Calculated properties

Compound	Symmetry	System	Theory	Remark	Result
ordered MgSiAs<sub>1.5</sub>P<sub>0.5</sub>	No. 5	V<sub>P</sub>	r2SCAN with HSE06 band edges	further charges may be stable	trap level E<sub>t</sub> − E<sub>v</sub> (3+/1+) 0.10 eV; trap depth E<sub>c</sub> − E<sub>t</sub> (3+/1+) 1.74 eV; trap level E<sub>t</sub> − E<sub>v</sub> (1+/0) 0.86 eV; trap depth E<sub>c</sub> − E<sub>t</sub> (1+/0) 0.98 eV; trap level E<sub>t</sub> − E<sub>v</sub> (0/1-) 1.14 eV; trap depth E<sub>c</sub> − E<sub>t</sub> (0/1-) 0.69 eV
MgGa<sub>2</sub>GeN<sub>4</sub>	No. 121	V<sub>Ge</sub>	DFT-HSE06	further charges may be stable	trap level E<sub>t</sub> − E<sub>v</sub> (1+/0) 2.06 eV; trap depth E<sub>c</sub> − E<sub>t</sub> (1+/0) 1.37 eV; trap level E<sub>t</sub> − E<sub>v</sub> (0/1-) 2.58 eV; trap depth E<sub>c</sub> − E<sub>t</sub> (0/1-) 0.85 eV; trap level E<sub>t</sub> − E<sub>v</sub> (1-/2-) 2.92 eV; trap depth E<sub>c</sub> − E<sub>t</sub> (1-/2-) 0.51 eV
Sr<sub>2</sub>TeF<sub>2</sub>	No. 139	H<sub>i</sub>	DD-RSH-CAM	-	trap level E<sub>t</sub> − E<sub>v</sub> (1+/1-) 1.82 eV; trap depth E<sub>c</sub> − E<sub>t</sub> (1+/1-) 2.07 eV
c-In<sub>2</sub>O<sub>3</sub>	-	Ga<sub>In</sub>–V<sub>In</sub> center	DFT-HSE06	-	trap level E<sub>t</sub> − E<sub>v</sub> (0/1-) 2.21 eV; trap depth E<sub>c</sub> − E<sub>t</sub> (0/1-) 0.39 eV; trap level E<sub>t</sub> − E<sub>v</sub> (1-/3-) 2.23 eV; trap depth E<sub>c</sub> − E<sub>t</sub> (1-/3-) 0.38 eV
Cu<sub>2</sub>MgGeTe<sub>4</sub>	No. 121	N<sub>Te</sub>	r2SCAN+rVV10 with HSE06 band edges	-	trap level E<sub>t</sub> − E<sub>v</sub> (0/1-) 0.05 eV; trap depth E<sub>c</sub> − E<sub>t</sub> (0/1-) 0.83 eV
ordered Hf<sub>0.5</sub>Zr<sub>0.5</sub>O<sub>2</sub>	No. 7	Al<sub>Hf</sub>–F<sub>O</sub> center, ordered alloy	DFT-HSE06	-	trap level E<sub>t</sub> − E<sub>v</sub> (1+/0) 0.67 eV; trap depth E<sub>c</sub> − E<sub>t</sub> (1+/0) 4.92 eV; trap level E<sub>t</sub> − E<sub>v</sub> (0/1-) 5.40 eV; trap depth E<sub>c</sub> − E<sub>t</sub> (0/1-) 0.18 eV; trap level E<sub>t</sub> − E<sub>v</sub> (1-/2-) 5.43 eV; trap depth E<sub>c</sub> − E<sub>t</sub> (1-/2-) 0.15 eV
AgCuCdSnSe<sub>4</sub>	No. 82	In<sub>Cd</sub>	r2SCAN+rVV10 with HSE06 band edges	-	trap level E<sub>t</sub> − E<sub>v</sub> (1+/0) 0.61 eV; trap depth E<sub>c</sub> − E<sub>t</sub> (1+/0) 0.01 eV
Mg<sub>2</sub>VN<sub>3</sub>	No. 36	N<sub>i</sub>	r2SCAN with HSE06 band edges	-	trap level E<sub>t</sub> − E<sub>v</sub> (1+/0) 0.80 eV; trap depth E<sub>c</sub> − E<sub>t</sub> (1+/0) 2.25 eV; trap level E<sub>t</sub> − E<sub>v</sub> (0/1-) 2.43 eV; trap depth E<sub>c</sub> − E<sub>t</sub> (0/1-) 0.62 eV
ordered Mg<sub>0.5</sub>Cd<sub>0.5</sub>O	No. 166	Al<sub>Mg</sub>	DFT-HSE06	-	trap level E<sub>t</sub> − E<sub>v</sub> (1+/0) 2.92 eV; trap depth E<sub>c</sub> − E<sub>t</sub> (1+/0) 0.02 eV
Suzuki phase Na<sub>6</sub>CdCl<sub>8</sub>	-	V<sub>Na</sub>	DFT-HSE06	further charges may be stable	trap level E<sub>t</sub> − E<sub>v</sub> (1+/1-) 0.88 eV; trap depth E<sub>c</sub> − E<sub>t</sub> (1+/1-) 4.72 eV
Au<sub>3</sub>SnP<sub>7</sub>	No. 11	V<sub>Au</sub>, 2e (0.07, 0.25, 0.32)	DFT-HSE06	-	trap level E<sub>t</sub> − E<sub>v</sub> (0/1-) 0.02 eV; trap depth E<sub>c</sub> − E<sub>t</sub> (0/1-) 0.46 eV
3R-AgScO<sub>2</sub>	-	Sc<sub>i</sub>	r2SCAN with HSE06 band edges	-	trap level E<sub>t</sub> − E<sub>v</sub> (3+/2+) 2.15 eV; trap depth E<sub>c</sub> − E<sub>t</sub> (3+/2+) 1.37 eV; trap level E<sub>t</sub> − E<sub>v</sub> (2+/1+) 2.29 eV; trap depth E<sub>c</sub> − E<sub>t</sub> (2+/1+) 1.22 eV; trap level E<sub>t</sub> − E<sub>v</sub> (1+/0) 2.82 eV; trap depth E<sub>c</sub> − E<sub>t</sub> (1+/0) 0.69 eV